Computed values

1. ZrPtSi (space group F-43m): LDA (remark: without LO-TO splitting) ω_max(Γ) 269 cm^-1
2. TaW2 (space group I4/mmm): PET-OMAD-S (machine-learned potential) lowest optical phonon frequency at Γ (imaginary shown as negative) 153.8 cm^-1
3. LaCo2B2 (space group I4/mmm): optB88-vdW volume 13 Å3/atom
4. rock-salt MgS: LDA reciprocal of the direction-averaged inverse hole effective mass 0.478 m₀
5. B11 TiAg (space group P4/nmm): revPBE mean density of states in a window of roughly ±0.2 eV centred on EF 0.454 states/eV per atom, ⟨vF⟩ 4.016 10⁵ m/s
6. CaHg (space group R-3m): PBEsol volume 26 Å3/atom
7. Cu, +0.75% biaxial strain parallel to (001): PBEsol (ρλ)_ab 6.518 10⁻¹⁶ Ω m², ρλ along the c-axis 6.574 10⁻¹⁶ Ω m², strain energy 0.333 meV atom⁻¹, mean in-plane stress σ∥ (positive = tensile) 0.744 GPa
8. TaMo (space group P4/nmm), 2/2 superlattice: PBE theoretical VBM–CBM gap 0.0 eV